formula & symmetry & functional & remark & B_0 [GPa] \\
\hline
Bi3Pd4Zr3As & I222, orthorhombic & PBEsol & - & 106 \\
Bi2O2Te & I4/mmm, tetragonal & PET-OMAD-S (machine-learned potential) & - & 78 \\
LiSr2AgO4 & P4/mmm & SG4 & - & 93 \\
In2Pt3Sr & P6/mmm, hexagonal & rev-vdW-DF2 & - & 112 \\
Sb4S2TeSe3 & Pm, monoclinic & rVV10 & - & 36 \\
ZrTa2W3 & P2/m & PBEsol & - & 230 \\
Al4Si4TeS3 & Pm, monoclinic & rVV10 & - & 38 \\
CrCu2S4 & I-42m, tetragonal & rVV10 & - & 34 \\
Ru2GeSi & Fm-3m, cubic & PBEsol & - & 258 \\
VZr2N3 & Amm2, orthorhombic & PBEsol & - & 261 \\
KNaS & F-43m, cubic & PET-OMAD-S (machine-learned potential) & - & 23 \\
InAg2Pt & I-4m2, tetragonal & SevenNet-0 (machine-learned potential) & doubtful: it relaxed to a cell whose proportions differ from the given one's by over 8% & 117 \\